Relaxed structures from a DFT study of interstitial H at the Sb core of the 90° Shockley partial in GaSb (F-43m)

They can include metastable forms and reference structures, such as a clean host or a free molecule. Learned potentials proposed many of the starting structures, and made any amorphous part.

The defect in the dipole's cell (Ga288HSb288, charge +1), relaxed in r2SCAN:
577
Lattice="21.2393 -21.3152 0.0118 23.7565 21.3152 -0.032 0 0 17.3492" pbc="T T T"
Sb 22.123 -18.206 0.012
Ga 24.599 -17.309 0.011
Sb 24.491 -14.653 0.007
Sb 16.978 -14.636 0.011
Ga 19.49 -13.748 0.013
Ga 26.957 -13.721 0.001
Sb 11.883 -11.092 0.021
Sb 19.448 -11.087 0.009
Sb 26.921 -11.079 -0.002
Ga 21.958 -10.206 0.005
Sb 29.426 -7.566 -0.005
Sb 21.987 -7.546 0.006
Ga 24.493 -6.656 0.002
Ga 31.917 -6.713 0.018
Ga 9.306 -6.619 0.017
Ga 16.986 -6.646 0
Sb 31.97 -4.057 0.031
Sb 9.215 -3.956 0.018
Sb 24.611 -3.995 0
Ga 4.152 -3.1 0.017
Ga 19.656 -3.11 0
Ga 27.119 -3.095 -0.004
Sb 20.006 -0.463 0.001
Ga 1.232 0.451 0.036
Sb 22.848 3.105 -0.003
Sb 38.354 3.063 0.008
Sb 15.515 3.229 -0.003
Ga 17.993 4.049 0
Ga 25.369 4.016 -0.001
Ga 40.854 4.02 -0.009
Sb 33.093 6.618 0.028
Sb 18.067 6.681 0.003
Sb 25.496 6.671 -0.002
Ga 35.628 7.529 -0.002
Ga 20.549 7.561 -0.004
Ga 28.015 7.555 0.004
Sb 20.577 10.208 0
Sb 28.062 10.217 -0.002
Ga 15.612 11.029 0.021
Ga 23.061 11.109 -0.009
Ga 30.579 11.102 0.013
Sb 23.027 13.764 -0.011
Sb 30.557 13.77 -0.005
Ga 18.063 14.566 -0.018
Ga 25.518 14.659 -0.013
Sb 25.413 17.315 -0.019
Ga 20.414 18.183 -0.017
Sb 3.773 -0.446 0.099
Ga 8.601 0.428 0.077
Ga 33.055 3.93 0.087
Sb 15.594 13.667 0.068
Ga 34.46 -3.257 0.2
Ga 14.947 0.671 0.34
Sb 34.998 -0.691 0.773
Ga 12.658 0.659 1.337
Sb 37.649 -0.664 1.941
Sb 13.23 -3.861 2.002
Sb 11.877 3.15 2.021
Sb 30.627 -11.103 2.142
Ga 13.177 -6.548 2.094
Ga 15.859 -3.047 2.141
Sb 31.1 -0.493 2.134
Ga 26.258 0.469 2.105
Ga 42.518 0.475 2.145
Ga 7.032 4.052 2.119
Ga 14.287 4.142 2.131
Ga 9.418 7.585 2.094
Sb 21.659 17.287 2.15
Ga 24.127 18.196 2.147
Sb 18.392 -18.191 2.18
Ga 20.884 -17.291 2.182
Sb 20.756 -14.64 2.177
Sb 28.191 -14.625 2.151
Ga 15.662 -13.792 2.18
Ga 23.25 -13.756 2.173
Sb 15.655 -11.105 2.171
Sb 23.204 -11.101 2.17
Ga 33.126 -10.296 2.157
Ga 10.624 -10.158 2.194
Ga 18.18 -10.207 2.18
Ga 25.693 -10.205 2.17
Sb 33.116 -7.668 2.165
Sb 25.716 -7.552 2.169
Sb 10.637 -7.462 2.18
Sb 18.214 -7.535 2.186
Ga 20.742 -6.659 2.177
Ga 28.208 -6.675 2.162
Sb 5.459 -3.966 2.194
Sb 20.866 -3.996 2.182
Sb 28.299 -4.017 2.164
Ga 38.017 -3.281 2.173
Ga 23.391 -3.093 2.167
Ga 30.788 -3.15 2.195
Ga 7.967 -3.02 2.23
Sb 16.41 -0.433 2.243
Sb 23.715 -0.443 2.154
Ga 18.901 0.443 2.201
Ga 5.086 0.457 2.25
Sb 4.597 3.1 2.168
Sb 19.146 3.097 2.17
Sb 26.626 3.113 2.155
Ga 36.939 3.866 2.169
Ga 21.639 4 2.169
Ga 29.193 3.983 2.171
Sb 36.887 6.573 2.157
Sb 21.761 6.655 2.165
Sb 29.29 6.654 2.166
Sb 14.352 6.752 2.166
Ga 31.835 7.516 2.211
Ga 16.846 7.552 2.172
Ga 24.257 7.565 2.166
Sb 16.858 10.185 2.186
Sb 24.304 10.223 2.164
Sb 31.868 10.208 2.18
Ga 19.333 11.083 2.168
Ga 26.808 11.12 2.164
Sb 19.297 13.729 2.168
Sb 26.79 13.782 2.159
Ga 21.769 14.635 2.159
Ga 29.297 14.686 2.166
Sb 23.778 20.854 2.16
Ga 35.59 -6.828 2.271
Sb 34.286 3.023 2.298
Sb 35.572 -4.195 2.374
Sb 7.676 -0.358 2.414
Ga 33.533 0.47 2.645
Sb 12.668 -0.382 3.869
Ga 12.081 -2.976 4.225
Ga 38.668 0.457 4.217
Ga 10.673 4.102 4.219
Sb 10.656 6.731 4.247
Sb 22.132 -18.203 4.349
Ga 24.608 -17.305 4.35
Sb 24.484 -14.657 4.342
Sb 16.974 -14.649 4.343
Ga 19.488 -13.76 4.343
Ga 26.962 -13.77 4.335
Sb 19.45 -11.1 4.341
Sb 26.908 -11.124 4.334
Ga 29.389 -10.257 4.317
Ga 14.397 -10.157 4.329
Ga 21.959 -10.216 4.339
Sb 21.99 -7.558 4.338
Sb 29.381 -7.624 4.328
Sb 14.413 -7.464 4.302
Ga 31.879 -6.854 4.331
Ga 24.491 -6.658 4.335
Sb 31.883 -4.235 4.328
Sb 24.607 -4.002 4.331
Ga 19.621 -3.087 4.348
Ga 27.107 -3.105 4.328
Sb 27.377 -0.451 4.305
Sb 41.235 -0.465 4.251
Ga 1.252 0.46 4.329
Ga 29.863 0.455 4.251
Sb 15.434 3.095 4.274
Sb 22.862 3.105 4.333
Sb 38.323 3.099 4.321
Sb 8.206 3.225 4.322
Ga 17.92 3.975 4.331
Ga 25.384 4.013 4.325
Ga 40.849 4.008 4.308
Sb 18.037 6.628 4.335
Sb 25.51 6.676 4.328
Ga 20.522 7.529 4.332
Ga 35.63 7.513 4.337
Ga 13.128 7.592 4.333
Ga 28.031 7.571 4.329
Sb 13.12 10.215 4.337
Sb 20.563 10.181 4.33
Sb 28.087 10.242 4.328
Ga 23.047 11.092 4.332
Ga 30.609 11.154 4.336
Sb 23.016 13.748 4.327
Sb 30.622 13.839 4.328
Ga 18.06 14.588 4.346
Ga 25.505 14.644 4.325
Sb 25.392 17.298 4.317
Ga 20.419 18.199 4.314
Sb 11.884 -11.103 4.354
Ga 16.96 -6.608 4.352
Ga 9.391 -6.496 4.357
Sb 39.229 -4.08 4.365
Sb 17.048 -3.937 4.362
Sb 9.415 -3.787 4.359
Ga 4.12 -3.115 4.35
Sb 3.759 -0.457 4.352
Sb 19.984 -0.441 4.423
Ga 15.151 0.425 4.39
Ga 22.529 0.456 4.362
Sb 30.428 3.07 4.36
Sb 33.09 6.602 4.409
Ga 15.62 11.022 4.361
Sb 15.609 13.651 4.4
Ga 34.291 -3.289 4.532
Ga 33.048 3.907 4.472
Ga 8.789 0.658 4.688
Sb 33.796 -0.696 5.08
Ga 11.071 0.646 5.692
Sb 31.144 -0.669 6.269
Sb 37.667 -0.505 6.44
Ga 42.499 0.458 6.424
Sb 11.818 3.135 6.368
Ga 9.429 7.568 6.437
Sb 18.366 -18.204 6.513
Ga 20.864 -17.307 6.516
Sb 20.743 -14.651 6.516
Sb 28.189 -14.616 6.519
Ga 23.24 -13.769 6.513
Ga 15.71 -13.74 6.51
Sb 15.678 -11.07 6.494
Sb 23.192 -11.113 6.511
Sb 30.632 -11.109 6.483
Ga 33.118 -10.261 6.517
Ga 10.625 -10.163 6.521
Ga 18.201 -10.196 6.507
Ga 25.681 -10.223 6.5
Sb 25.696 -7.573 6.505
Sb 33.111 -7.633 6.524
Sb 10.637 -7.469 6.522
Sb 18.233 -7.535 6.502
Ga 20.757 -6.658 6.505
Ga 28.188 -6.714 6.498
Ga 13.173 -6.552 6.492
Sb 28.25 -4.07 6.502
Sb 5.432 -4.001 6.509
Sb 20.879 -4.001 6.501
Sb 13.219 -3.862 6.481
Ga 30.735 -3.27 6.471
Ga 37.97 -3.17 6.506
Ga 23.403 -3.099 6.501
Ga 7.927 -3.049 6.506
Sb 23.747 -0.451 6.515
Ga 26.25 0.484 6.492
Sb 4.597 3.113 6.509
Sb 19.121 3.088 6.506
Sb 26.609 3.126 6.502
Ga 14.303 3.997 6.46
Ga 21.629 3.988 6.497
Ga 29.156 4.014 6.494
Ga 37.043 3.994 6.526
Ga 7.044 4.064 6.519
Sb 14.329 6.646 6.48
Sb 21.754 6.648 6.5
Sb 29.276 6.677 6.505
Sb 36.954 6.661 6.502
Ga 16.818 7.507 6.503
Ga 24.255 7.55 6.496
Ga 31.809 7.56 6.536
Sb 16.851 10.147 6.518
Sb 24.3 10.209 6.498
Sb 31.859 10.237 6.513
Ga 19.329 11.05 6.5
Ga 26.804 11.102 6.497
Sb 19.308 13.696 6.495
Sb 26.777 13.762 6.492
Ga 21.77 14.641 6.493
Ga 29.282 14.656 6.491
Sb 21.668 17.299 6.484
Ga 24.137 18.208 6.486
Sb 23.805 20.869 6.465
Ga 35.597 -6.811 6.569
Sb 35.575 -4.176 6.633
Ga 15.812 -3.007 6.554
Sb 7.336 -0.435 6.612
Ga 18.669 0.448 6.581
Ga 4.857 0.452 6.558
Sb 34.521 3.066 6.637
Sb 16.068 -0.349 6.737
Ga 35.241 0.494 6.948
Sb 11.071 -0.414 8.201
Ga 30.119 0.461 8.539
Sb 14.448 -7.514 8.639
Sb 39.226 -4.107 8.642
Ga 11.714 -3.005 8.551
Sb 27.538 -0.453 8.595
Sb 41.39 -0.468 8.629
Ga 38.907 0.435 8.558
Sb 30.464 3.102 8.634
Ga 10.686 4.081 8.556
Sb 10.647 6.707 8.604
Ga 13.131 7.545 8.646
Sb 22.123 -18.207 8.687
Ga 24.599 -17.31 8.685
Sb 24.49 -14.654 8.681
Sb 16.978 -14.636 8.684
Ga 19.489 -13.748 8.687
Ga 26.957 -13.722 8.675
Sb 11.884 -11.09 8.694
Sb 19.448 -11.087 8.683
Sb 26.92 -11.08 8.672
Ga 14.41 -10.19 8.667
Ga 21.957 -10.206 8.68
Ga 29.411 -10.216 8.651
Sb 29.424 -7.57 8.666
Sb 21.986 -7.547 8.681
Ga 24.492 -6.657 8.675
Ga 31.916 -6.717 8.684
Ga 9.306 -6.619 8.691
Ga 16.987 -6.646 8.674
Sb 31.964 -4.063 8.677
Sb 9.215 -3.955 8.693
Sb 17.106 -3.986 8.668
Sb 24.608 -3.995 8.676
Ga 4.152 -3.1 8.692
Ga 19.656 -3.109 8.674
Ga 27.115 -3.095 8.664
Sb 20.004 -0.462 8.674
Ga 1.232 0.45 8.711
Ga 22.513 0.459 8.655
Sb 8.268 3.105 8.657
Sb 22.847 3.105 8.67
Sb 38.357 3.063 8.675
Sb 15.515 3.229 8.672
Ga 33.058 3.941 8.721
Ga 17.992 4.05 8.674
Ga 25.368 4.017 8.668
Ga 40.855 4.021 8.663
Sb 33.093 6.626 8.691
Sb 18.066 6.681 8.677
Sb 25.495 6.672 8.671
Ga 35.63 7.532 8.665
Ga 20.548 7.561 8.67
Ga 28.015 7.556 8.675
Sb 13.126 10.173 8.653
Sb 20.577 10.207 8.674
Sb 28.062 10.217 8.672
Ga 15.617 11.01 8.684
Ga 23.061 11.109 8.666
Ga 30.579 11.102 8.687
Sb 15.605 13.642 8.705
Sb 23.027 13.764 8.663
Sb 30.557 13.771 8.671
Ga 18.066 14.565 8.654
Ga 25.518 14.659 8.662
Sb 25.414 17.315 8.656
Ga 20.419 18.182 8.652
Ga 34.457 -3.268 8.837
Sb 3.773 -0.447 8.774
Ga 8.6 0.427 8.752
Ga 14.946 0.671 9.015
Sb 34.997 -0.697 9.374
Ga 12.658 0.658 10.012
Sb 37.63 -0.66 10.603
Sb 13.23 -3.861 10.677
Sb 11.877 3.149 10.696
Sb 28.189 -14.626 10.826
Ga 23.25 -13.756 10.847
Sb 15.655 -11.103 10.845
Sb 23.204 -11.1 10.844
Sb 30.625 -11.107 10.815
Ga 33.125 -10.303 10.831
Ga 25.694 -10.204 10.844
Sb 33.115 -7.673 10.832
Sb 25.716 -7.551 10.843
Ga 28.209 -6.674 10.831
Ga 13.177 -6.548 10.768
Sb 28.297 -4.014 10.835
Ga 38.047 -3.271 10.836
Ga 30.79 -3.151 10.832
Ga 23.391 -3.093 10.842
Ga 15.859 -3.047 10.816
Sb 31.073 -0.488 10.806
Sb 23.714 -0.442 10.822
Ga 26.256 0.47 10.758
Ga 42.516 0.474 10.816
Sb 4.596 3.099 10.843
Sb 19.145 3.098 10.845
Sb 26.626 3.113 10.824
Ga 36.95 3.875 10.831
Ga 21.639 4.001 10.842
Ga 29.192 3.981 10.827
Ga 7.032 4.051 10.794
Ga 14.286 4.141 10.806
Sb 36.887 6.579 10.828
Sb 21.761 6.655 10.84
Sb 29.29 6.653 10.835
Sb 14.352 6.751 10.841
Ga 9.417 7.58 10.769
Ga 16.847 7.551 10.847
Ga 24.256 7.565 10.84
Sb 24.304 10.223 10.839
Ga 19.333 11.08 10.842
Ga 26.808 11.12 10.839
Sb 19.298 13.727 10.839
Sb 26.789 13.781 10.835
Ga 21.77 14.635 10.834
Ga 29.297 14.685 10.842
Sb 21.66 17.287 10.822
Ga 24.128 18.196 10.822
Sb 23.776 20.853 10.835
Sb 18.393 -18.191 10.853
Ga 20.885 -17.291 10.856
Sb 20.756 -14.64 10.851
Ga 15.665 -13.789 10.853
Ga 10.625 -10.158 10.867
Ga 18.181 -10.206 10.854
Sb 10.637 -7.462 10.854
Sb 18.215 -7.534 10.861
Ga 35.612 -6.901 10.913
Ga 20.743 -6.658 10.852
Sb 35.629 -4.271 10.95
Sb 5.459 -3.966 10.87
Sb 20.866 -3.996 10.858
Ga 7.967 -3.021 10.905
Sb 16.411 -0.433 10.917
Ga 18.901 0.444 10.875
Ga 5.086 0.457 10.925
Sb 34.282 3.064 10.946
Ga 31.836 7.512 10.879
Sb 16.858 10.183 10.859
Sb 31.869 10.206 10.854
Sb 7.676 -0.359 11.089
Ga 33.5 0.525 11.173
Sb 12.668 -0.382 12.544
Ga 12.081 -2.976 12.9
Sb 41.232 -0.464 12.924
Ga 29.821 0.475 12.913
Ga 38.663 0.462 12.876
Sb 15.435 3.095 12.949
Ga 10.673 4.101 12.894
Sb 10.656 6.73 12.923
Sb 22.132 -18.202 13.024
Ga 24.608 -17.305 13.025
Sb 24.484 -14.656 13.017
Sb 16.974 -14.648 13.017
Ga 19.489 -13.759 13.017
Ga 26.962 -13.771 13.01
Sb 11.884 -11.103 13.029
Sb 19.451 -11.099 13.016
Sb 26.907 -11.124 13.008
Ga 29.39 -10.264 12.992
Ga 14.398 -10.157 13.004
Ga 21.96 -10.216 13.013
Sb 21.991 -7.557 13.013
Sb 29.373 -7.627 13.002
Sb 14.413 -7.464 12.977
Ga 31.878 -6.881 13.007
Ga 24.492 -6.658 13.009
Ga 16.961 -6.608 13.027
Ga 9.391 -6.497 13.032
Sb 31.843 -4.244 12.991
Sb 39.234 -4.084 13.034
Sb 24.609 -4.002 13.006
Sb 17.047 -3.936 13.037
Sb 9.415 -3.788 13.034
Ga 4.119 -3.115 13.026
Ga 19.621 -3.086 13.022
Ga 27.11 -3.102 13.001
Sb 3.759 -0.457 13.026
Sb 27.348 -0.446 12.972
Ga 1.252 0.461 13.003
Ga 22.531 0.456 13.033
Sb 22.862 3.106 13.007
Sb 30.415 3.08 13.03
Sb 38.323 3.103 12.989
Sb 8.206 3.225 12.997
Ga 17.92 3.978 13.008
Ga 25.385 4.013 12.997
Ga 40.853 4.01 12.981
Sb 18.036 6.631 13.013
Sb 25.511 6.675 13.001
Ga 20.522 7.528 13.007
Ga 35.632 7.513 13.01
Ga 13.128 7.59 13.008
Ga 28.032 7.569 13.001
Sb 13.12 10.214 13.012
Sb 20.562 10.18 13.006
Sb 28.087 10.24 13.001
Ga 15.623 11.013 13.039
Ga 23.046 11.092 13.007
Ga 30.61 11.15 13.012
Sb 23.015 13.748 13.003
Sb 30.622 13.837 13.003
Ga 18.063 14.582 13.019
Ga 25.504 14.643 13
Sb 25.39 17.298 12.993
Ga 20.424 18.201 12.988
Ga 34.348 -3.679 13.142
Sb 19.985 -0.441 13.097
Ga 15.152 0.425 13.065
Ga 33.039 3.909 13.136
Sb 33.09 6.604 13.084
Sb 15.613 13.642 13.076
H 34.043 -1.915 13.375
Ga 8.79 0.658 13.363
Sb 33.671 -0.222 13.864
Ga 11.072 0.646 14.367
Sb 31.054 -0.632 14.974
Sb 11.819 3.136 15.043
Sb 37.682 -0.508 15.109
Ga 42.499 0.46 15.098
Ga 14.303 3.997 15.135
Ga 9.43 7.568 15.112
Sb 23.805 20.869 15.139
Sb 18.365 -18.202 15.188
Ga 20.865 -17.305 15.191
Sb 20.744 -14.649 15.191
Sb 28.19 -14.615 15.194
Ga 23.242 -13.766 15.188
Ga 15.713 -13.737 15.186
Sb 15.679 -11.069 15.169
Sb 23.195 -11.109 15.186
Sb 30.632 -11.109 15.159
Ga 33.119 -10.263 15.193
Ga 10.625 -10.165 15.198
Ga 18.202 -10.195 15.182
Ga 25.685 -10.217 15.176
Sb 25.702 -7.565 15.18
Sb 33.112 -7.632 15.207
Sb 10.637 -7.47 15.197
Sb 18.233 -7.534 15.177
Ga 20.757 -6.658 15.18
Ga 28.196 -6.703 15.176
Ga 13.173 -6.553 15.167
Sb 28.266 -4.052 15.176
Sb 5.432 -4.002 15.184
Sb 20.879 -4.001 15.175
Sb 13.219 -3.863 15.156
Ga 30.77 -3.272 15.17
Ga 37.994 -3.172 15.181
Ga 23.404 -3.099 15.176
Ga 7.927 -3.049 15.181
Ga 15.812 -3.007 15.229
Sb 23.741 -0.451 15.191
Ga 4.858 0.452 15.232
Ga 26.241 0.488 15.171
Sb 4.597 3.114 15.184
Sb 19.122 3.088 15.18
Sb 26.606 3.128 15.178
Ga 21.63 3.987 15.172
Ga 29.152 4.019 15.175
Ga 37.063 4.004 15.199
Ga 7.044 4.065 15.194
Sb 14.33 6.647 15.156
Sb 21.755 6.647 15.175
Sb 29.275 6.679 15.181
Sb 36.955 6.668 15.178
Ga 16.816 7.513 15.183
Ga 24.256 7.549 15.171
Ga 31.811 7.554 15.219
Sb 16.847 10.154 15.205
Sb 24.301 10.208 15.172
Sb 31.86 10.232 15.19
Ga 19.328 11.05 15.176
Ga 26.805 11.1 15.171
Sb 19.306 13.697 15.173
Sb 26.777 13.76 15.167
Ga 21.768 14.641 15.169
Ga 29.282 14.655 15.165
Sb 21.664 17.3 15.162
Ga 24.135 18.208 15.161
Ga 35.605 -6.831 15.255
Sb 7.336 -0.435 15.287
Ga 18.671 0.448 15.256
Sb 34.525 3.098 15.331
Sb 35.602 -4.187 15.354
Sb 16.07 -0.349 15.412
Ga 35.332 0.552 15.778
Sb 11.071 -0.414 16.875
Ga 11.714 -3.005 17.226
Ga 38.913 0.435 17.238
Ga 10.687 4.082 17.231
Ga 14.409 -10.191 17.343
Ga 29.413 -10.213 17.327
Sb 14.448 -7.515 17.313
Sb 39.22 -4.107 17.333
Sb 17.106 -3.986 17.343
Sb 41.395 -0.467 17.304
Sb 27.52 -0.45 17.281
Ga 22.515 0.459 17.335
Ga 30.081 0.481 17.269
Sb 8.269 3.106 17.332
Sb 30.454 3.112 17.32
Sb 10.648 6.709 17.28
Ga 13.132 7.547 17.32
Sb 13.126 10.176 17.33
